Calculated properties

Crystal, Space group, Case, experiment, Theory, Calculated energy gap [eV]
CrOCl, -, two-dimensional crystal, -, HSE06, 3.35
K2Li3GaO4, #14, -, -, GLLB-SC, 6.82
GeSe, #186, -, "GeSe (orthorhombic, Pnma): band gap 1.16 eV", HSE06, 1.39
Al5P3As2, #160, at the lattice parameters of Ga5P3As2, -, LDA, 1.20
Ta3Se4S2, -, sheet, -, LDA, 0.00
FeGa2Te4, P-42m, +1% biaxial strain in the (001) plane, -, LDA, 0.00
Hf3ZrO8, #12, (001) plane strained biaxially by -3%, -, GW (G0W0@PBE), 5.61
Al2NP, #156, strained +2.25% in shear between [0001] and [1-100], -, PBEsol, 0.00
In2SbCl, -, two-dimensional crystal, -, vdW-DF-C09, 1.09
AuAg2CuIn12, #25, pressure: 0.5 GPa, -, LDA+SOC, 0.00
NaZnAs, #129, -, -, GW (G0W0@PBE), 1.08
W2SeTe3, #156, "ε_[1-100] = -1.5%, uniaxial", -, PBE, 0.75
CdNi3O4, #12, strained +1.5% in shear between [100] and [001], -, PBE, 0.00
cubic perovskite LiSrH3, -, -, -, PBEsol, 1.63
NaAuH2O2, #6, -, -, r2SCAN+D4, 0.00
Pb2OSe, #115, -, -, LAK, 0.40